Calculated properties

formula & space group & case & method & result \\
\hline
In$_3$P$_2$Sb & P3m1 & - & AM05 & incompressibility 53 GPa \\
Na$_2$In$_2$GeS$_6$ & Cc & -0.8% axial strain in the [001] direction & PET-MAD-S 1.6 (machine-learned potential) & E$_{strain}$ 0.203 meV atom⁻¹; stress along the uniaxial loading direction (positive for tension) -0.312 GPa \\
PtZnO$_2$ & P4/nmm & biaxial ε$_∥$ = -1.5%, (001) plane & HSE06@PBE & theoretical E$_g$ 2.31 eV \\
Ta6AlSiC4 & P-6m2 & - & DFT (PBE) & heat of formation -0.59 eV atom⁻¹ \\